According to PBEsol, Fe$_2$Sr$_2$OSe$_2$F$_2$ in I4/mmm, No. 139 (at p = 12 GPa) has a magnetic moment per atom of 0.51 μB/atom. According to LDA, V$_6$GeSn$_5$ in P3m1, No. 156 (remark: doubtful) has a magnetic moment per atom of 0.06 μB/atom. According to PBEsol+SOC, ZnMn$_2$Y in R3m, No. 160 has a magnetic moment per atom of 0.00 μB/atom. At the rMS-RPBEl level, half-Heusler CoMnTe (+1.5% [111] uniaxial strain) shows a magnetic moment per atom of 1.33 μB/atom.